[r²SCAN] amorphous Ga-Zn oxide (Ga:Zn = 1:1), O atom (neighbours Ga at 1.87 Å (which has 4 O), Ga at 1.90 Å (3 O), Zn at 2.05 Å (4 O); 2.06 Å from the defect) at an O vacancy (charge 0; the missing O was bonded to 2 Ga and 1 Zn; nearest metals Ga at 1.4 Å, Zn at 1.9 Å, Ga at 2.0 Å, Ga at 3.3 Å and Ga at 3.4 Å) (remark: such values missed their lab check; a learned potential made the glass): ¹⁷O quadrupolar coupling constant C_Q = 6.00 MHz, quadrupole asymmetry parameter η = 0.34
[HSE06+rVV10 on r2SCAN+rVV10 geometries] single Cs atom on freestanding 1T-HfSe₂ monolayer with one Se vacancy in the top Se layer (remark: the same calculation in r2SCAN+rVV10 missed its lab check; may not be converged): E_TS − E_free atom for penetration through the sheet = 2.98 eV, transition-state energy for passing through the sheet, relative to an adatom on the pristine sheet = 5.78 eV
[HSE] baddeleyite (zirconia), F-for-O substitution next to an Y-for-Zr substitution, charge -1, spin 1/2, on the O site with 3 Zr at a mean 2.09 Å, about C1 symmetry, nucleus: O with 4 Zr at 2.14 to 2.30 Å, 2.14 Å from the atom with the most spin: oxygen-17 hyperfine interaction tensor eigenvalue closest to zero = 5.73 MHz, intermediate-magnitude principal value of the ¹⁷O hyperfine tensor = 7.78 MHz, ¹⁷O A-tensor eigenvalue of largest magnitude = -13.0 MHz, core-polarization contribution to the ¹⁷O isotropic hyperfine coupling constant = 3.35 MHz
[r2SCAN+rVV10//rev-vdW-DF2] AlH3(N(CH3)3) adsorbed on Al-terminated θ-CuAl2(001) precovered with 2.2 hfac per nm², 1.83 nm² cell, hfac: hexafluoroacetylacetonate (remark: the same calculation in rev-vdW-DF2 missed its lab check on clean surfaces; the surface itself rearranges; the layer rearranges into a lower form than its reference; the layer has a lower arrangement that the search missed; the search may have missed a lower arrangement of the layer; the clean surface's cell may differ in width): change in E_ads with respect to the pristine surface (positive = less strongly bound) = -0.47 eV
[ωB97M-V/SMD//B3LYP-D4] second transition state for H₃PO₄-assisted hydrolysis of the Si–Ge bond in the SiGe cluster model Si(OH)₃-GeH₃ in aqueous solution, 3 further explicit waters, etchant at 1 mol/L, associative path; at this point: Si-Ge breaks and H transfer: WBI of the Si–Ge bond to the leaving group = 0.37, q_IAO(central Si) = 1.80 e, q_IAO(leaving Ge) = -0.28 e
[binary-encounter-Bethe (BEB) theory on G0W0 levels//ωB97X-D3(BJ)] gaseous PH2(SH), name: (sulfanyl)phosphine (remark: this method missed its lab check): maximum of the total ionization cross section σ_ion(E) for electron collisions = 8.97 Å²
[DD-PBE0 on HSE06 geometries] monoclinic hafnium oxide, Zr-for-Hf substitution next to a vacancy on the O sublattice, charge +1, spin 1/2, on the O site with 3 Hf at a mean 2.08 Å, about C1 symmetry, nucleus: Hf with 6 O at 2.03 to 2.22 Å, 3.43 Å from the atom with the most spin: Voronoi atomic spin population ρ = 0.182 electrons
[r2SCAN+rVV10] initially clean Ru(101̄0) after adsorption of 2.2 Br atoms per nm², reaction Br(g) → Br(surface), 0.92 nm² cell (remark: this method missed its lab check; its electronic state is in doubt; r2SCAN+rVV10's magnetism here may be an artefact): avg. reaction energy, zero to current coverage = -3.89 eV